Simulation summary

According to ωB97M-V//ωB97X-D3(BJ), gaseous In(allyl)Me (name: (allyl)(methyl)indium) has a ΔE for cation relaxation from the neutral equilibrium structure of -0.92 eV.

According to ωB97M-V//ωB97X-D3(BJ), gaseous SiH3(OEt) (name: ethoxysilane) has a ΔE for cation relaxation from the neutral equilibrium structure of -0.49 eV.

At the ωB97M-V//ωB97X-D3(BJ) level, gaseous InCl2(OEt) (name: dichloro(ethoxo)indium) (remark: the ion is at best metastable) shows a ΔE for cation relaxation from the neutral equilibrium structure of -0.82 eV.

At the ωB97M-V//ωB97X-D3(BJ) level, gaseous S(O)H (name: hydridooxosulfur) shows a ΔE for cation relaxation from the neutral equilibrium structure of -0.14 eV and an energy of the relaxed anion relative to the anion at the neutral geometry of -0.11 eV.

According to ωB97M-V//ωB97X-D3(BJ), gaseous P(tBu)Cl2 (name: (tert-butyl)dichlorophosphine) has a ΔE for cation relaxation from the neutral equilibrium structure of -0.56 eV.

At the ωB97M-V//ωB97X-D3(BJ) level, gaseous Mo(PMe3) (name: (trimethylphosphine)molybdenum) (remark: a ground state's spin is unsure) shows a ΔE for cation relaxation from the neutral equilibrium structure of -0.09 eV and an energy of the relaxed anion relative to the anion at the neutral geometry of 0.00 eV.

According to ωB97M-V//ωB97X-D3(BJ), gaseous Ti(SH)4 (name: tetrakis(sulfanyl)titanium) has a ΔE for cation relaxation from the neutral equilibrium structure of -0.73 eV and an energy of the relaxed anion relative to the anion at the neutral geometry of -0.56 eV.

According to ωB97M-V//ωB97X-D3(BJ), gaseous Ta(NtBu)Br3 (name: tribromo(tert-butylimido)tantalum) has a ΔE for cation relaxation from the neutral equilibrium structure of -0.44 eV and an energy of the relaxed anion relative to the anion at the neutral geometry of -0.41 eV.

At the ωB97M-V//ωB97X-D3(BJ) level, gaseous MoBr5 (name: molybdenum pentabromide) (remark: a ground state's spin is unsure) shows a ΔE for cation relaxation from the neutral equilibrium structure of -0.05 eV.

At the ωB97M-V//ωB97X-D3(BJ) level, gaseous FeO(OH) (name: hydroxooxoiron) (remark: a ground state's spin is unsure; spin-contaminated) shows a ΔE for cation relaxation from the neutral equilibrium structure of -0.57 eV.

At the ωB97M-V//ωB97X-D3(BJ) level, gaseous MoCl(CO)3 (name: tricarbonylchloromolybdenum) shows a ΔE for cation relaxation from the neutral equilibrium structure of -0.53 eV and an energy of the relaxed anion relative to the anion at the neutral geometry of -0.37 eV.

At the ωB97M-V//ωB97X-D3(BJ) level, gaseous BFI2 (name: fluorodiiodoborane) shows a cation energy change on optimisation from the neutral molecule's geometry (cation isomerises) of -0.28 eV.